Simulation summary

According to r2SCAN meta-GGA, a (001)-oriented LaCoGe surface in P4/nmm (without spin polarization) has a surface energy of 0.4 J/m^2.
According to r2SCAN meta-GGA, the (110) surface of HfNi2Si3 in I4/mmm (no spin) has a surface energy of 2.1 J/m^2.
According to r2SCAN meta-GGA, a (210)-oriented Ba4GeAs4 surface in P-43n (remark: may be polar) has a surface energy of 0.6 J/m^2.
According to r2SCAN meta-GGA, a (21-31)-oriented Sc6IrO12 surface in R-3 has a surface energy of 1.2 J/m^2.
According to r2SCAN meta-GGA, the (011) surface of SrAu10Zn2 in Fmmm has a surface energy of 0.8 J/m^2.
At the r2SCAN meta-GGA level, a (100)-oriented CuPdS2 surface in P42/mmc shows a surface energy of 0.6 J/m^2.
According to r2SCAN meta-GGA, a (0001)-oriented YZrCo7 surface in R-3m has a surface energy of 2.2 J/m^2.
At the r2SCAN meta-GGA level, a (011)-oriented AgV2O6 surface in P-1 shows a surface energy of 0.5 J/m^2.
At the r2SCAN meta-GGA level, a (110)-oriented Mg2CoGa3 surface in Cmcm shows a surface energy of 0.8 J/m^2.
According to r2SCAN meta-GGA, a (26-1)-oriented Ta2Ni7 surface in C2/m (without spin polarization) has a surface energy of 2.7 J/m^2.
According to r2SCAN meta-GGA, the (101) surface of MgZn7In8Al8O32 in Fmm2 has a surface energy of 1.2 J/m^2.
At the r2SCAN meta-GGA level, a (214)-oriented ordered Zr0.75Ti0.25Zn surface in P4/mmm (remark: perhaps lowered by a distortion) shows a surface energy of 1.9 J/m^2.
According to r²SCAN+rVV10, a (001)-oriented HgSn3SbP surface in P21/m has a surface energy of 0.4 J/m^2.
According to r2SCAN meta-GGA, a (112)-oriented Ru3AuAl4 surface in Pmmm has a surface energy of 2.1 J/m^2.
At the r2SCAN meta-GGA level, a (110)-oriented RbPt4Ga4 surface in I4/m shows a surface energy of 0.5 J/m^2.
According to r²SCAN+rVV10, a (2-1-11)-oriented GaGeS3 surface in P-31m has a surface energy of 0.4 J/m^2.
At the r2SCAN meta-GGA level, the (10-11) surface of HoRhSn in P-62m shows a surface energy of 1.4 J/m^2.
At the r²SCAN+rVV10 level, the (103) surface of Hf2TiN in Immm shows a surface energy of 2.2 J/m^2.
At the r2SCAN meta-GGA level, a (112)-oriented Hf2Si surface in I4/mcm shows a surface energy of 2.4 J/m^2.
According to r2SCAN meta-GGA, a (101)-oriented Nb2VC2 surface in C2/m has a surface energy of 2.4 J/m^2.
According to r2SCAN meta-GGA, a (132)-oriented LaMn2PN surface in Cmcm has a surface energy of 1.4 J/m^2.
According to r²SCAN+rVV10, a (0001)-oriented CdI2-type MnI2 surface has a surface energy of 0.1 J/m^2.
According to r²SCAN+rVV10, the (101) surface of BaHo2Te4 in Pnma has a surface energy of 0.7 J/m^2.
According to r2SCAN meta-GGA, a (10-10)-oriented Ca7PbCu16S16 surface in P-3m1 has a surface energy of 0.7 J/m^2.